According to PBEsol, monoclinic Cs$_2$PbBr$_4$ (cesium lead bromide) [C2/m, No. 12] has a lowest zone-centre optic mode frequency (negative when imaginary) of 36.58 cm⁻¹, an average high-frequency dielectric constant of 3.751 and a direction-averaged n(0) of 1.937.